LDA gives VPt2S6 (R-3, no. 148) (AFM, alternating (10-10) planes) a highest spin moment of any atom of 1.065 Bohr magnetons.
r2SCAN predicts that MnCoAl4O8 (F-43m, no. 216) (remark: not the ground state) has a highest spin moment of any atom of 4.151 Bohr magnetons.
r2SCAN gives La2Ni4CuSi3 (P-4m2) (-0.5% biaxial strain in the (110) plane) a unit-cell parameter a of 4.122 angstrom, a c-axis lattice parameter of 9.442 angstrom, a mass per unit volume of 6.837 g cm⁻³, a mean nearest-neighbour (NN) spacing of 2.515 angstrom, a minimum distance from Cu to its nearest neighbors of 2.392 angstrom and a distance from copper to the furthest atom in its first coordination sphere of 2.392 angstrom.
rVV10 gives SrSb4O6Br2 (I4/mmm) (+1.5% biaxial strain in the (001) plane) a computed Eg of 0.0 eV.
PBEsol+SOC gives Ag2UF6 (P-62m, no. 189) a highest spin moment of any atom of 1.581 Bohr magnetons and a largest magnitude of the atomic orbital moment μL of 2.868 Bohr magnetons.
PBEsol predicts that VW2Si6 (Immm) (at 16 GPa) has a mean density of states in a window of roughly ±0.2 eV centred on EF of 0.282 states/eV per atom.
r2SCAN gives RbBi2 (Fd-3m) a cell volume per atom of 37 Å3/atom.
r2SCAN gives Ca2N2Br (C2/c, no. 15) a cell volume per atom of 18 Å3/atom.
LDA predicts that Y5ScPt3Pd3 (Imm2, no. 44) has a mean density of states in a window of roughly ±0.4 eV centred on EF of 0.641 states/eV per atom.
r2SCAN gives RbKMg2BiSb (Aem2, no. 39) (remark: doubtful: it includes the strain energy of another functional's geometry) a relative energy E_rel (reference: Imm2 ordering) of -0.151 meV atom⁻¹.
DD-RSH-CAM predicts that 2H-YCuO2 (P63/mmc) (-2.4% biaxial strain in the (10-10) plane) has a computed Eg of 4.6 eV. When unstrained YCuO2 (phase not stated) is measured, the optical gap is 3.5 eV.
HSE06 predicts that TiSiO4 (P21) has a computed smallest valence-to-conduction band gap at the same k-point of 5.443 eV.